At the r2SCAN level, rutile TaO2 in P42/mnm, #136 shows an electric field gradient (EFG) V_zz at tantalum nuclei of 7.79 ×10²¹ V/m², an electric field gradient asymmetry η at the tantalum nucleus of 0.12, a magnitude of C_Q(Ta) of 597 MHz, a highest Ta NQR frequency of 128 MHz, an electric field gradient (EFG) V_zz at oxygen nuclei of -1.87 ×10²¹ V/m² and an electric field gradient asymmetry η at the oxygen nucleus of 0.90.
According to r²SCAN+rVV10, Au1 Br1 Se1 in Pnma, #62 has an electric field gradient (EFG) V_zz at selenium nuclei of 6.40 ×10²¹ V/m², an electric field gradient asymmetry η at the selenium nucleus of 0.32, an electric field gradient (EFG) V_zz at bromine nuclei of 48.3 ×10²¹ V/m², an electric field gradient asymmetry η at the bromine nucleus of 0.01, a magnitude of C_Q(Br) of 360 MHz and a highest Br NQR frequency of 180 MHz.